DFT results

amorphous InGaZnO4 (cooled at 3 K/ps), O atom (bonded to 1 Ga and 2 Zn; 2.45 Å from the defect) at an O vacancy holding one H (charge -1; as H on metal; the missing O was bonded to 1 Ga and 3 Zn; nearest metals Zn at 2.0 Å, Ga at 2.0 Å, In at 2.1 Å, Zn at 2.8 Å and Ga at 2.9 Å); r2SCAN (remark: such values missed their lab check; a learned potential made the glass; metals trap two of the electrons, and in HSE06 such forms are almost never as stable as charge +1); ¹⁷O NMR quadrupolar coupling parameter C_Q: 4.71 MHz; asymmetry parameter η of the electric field gradient tensor: 0.43
non-crystalline SiO2 with 4.1 surface OH groups per square nanometer, tricarbonyl(trimethylenemethane)ruthenium adsorbed on a full inhibitor layer of butyl(dimethylamino)dimethylsilane (bound by SiMe2(nBu)(NMe2) + H* → SiC6H15* + C2H7N; 2.1 per nm²), less one molecule per cell,, 1.45 nm² periodic slab, gas held at 10 Pa; transition-state theory on HSE06-D3(BJ)//r2SCAN+rVV10 (remark: not checked against measurements; one patch of a glass that a learned potential made; the slab has a lower form; with estimated vibrations); log10 θeq of the intact molecule at 250 °C, neglecting reactions: -7.5
hydroxylated m-HfO2(-111), OH_t = 2.3 nm⁻² and OH_br = 2.3 nm⁻² (t = terminal, br = bridging), reaction O-Hf(NMe2)3* + H2O → O-Hf(NMe2)2(OH)* + HNMe2 (co-reactant's ligand exchange; following O-H* + Hf(NMe2)4 → O-Hf(NMe2)3* + HNMe2; the grafted Hf is bonded to two O of the surface), slab model with a 1.31 nm² lateral cell; transition-state theory on r2SCAN+rVV10 (remark: this method missed its lab check on barriers; the barrier may be largely the molecule's release from another site); decadic logarithm of the rate per available site in 1/s, from the gas phase over the barrier, at 1 Torr and 400 °C: 1.1; lg(k/s⁻¹), adsorbed state → TS, at 100 °C: -5.7; lg(k/s⁻¹), adsorbed state → TS, at 200 °C: -1.7; lg(k/s⁻¹), adsorbed state → TS, at 300 °C: 0.9; lg(k/s⁻¹), adsorbed state → TS, at 400 °C: 2.7
adsorbed Mo(CO)6 on Mo(110) with preadsorbed NH at 9.1 per nm², slab area 1.75 × 10⁻¹⁴ cm² per cell; RPBE//rev-vdW-DF2 (remark: the same calculation in rev-vdW-DF2 missed its lab check on clean surfaces); adsorption energy, with more negative values meaning stronger binding: -0.90 eV; E_ads − E_ads(clean surface), positive if weaker: 1.16 eV